DFT results

Within PBEsol, BeTe in P42/mnm (at 1 GPa) is found to have a lowest optical phonon at the zone centre (negative if imaginary) of 14.78 cm⁻¹, a mean lattice thermal conductivity at 300 K of 25.38 W/(m K), a lattice thermal conductivity across the c axis at 300 K of 20.03 W/(m K), a lattice thermal conductivity along the c axis at 300 K of 36.08 W/(m K) and a mean lattice thermal conductivity at 300 K with a single isotope of each element of 29.88 W/(m K).
HfGeN2O in I4mm was studied in PBEsol, where its bulk modulus equals 147 GPa.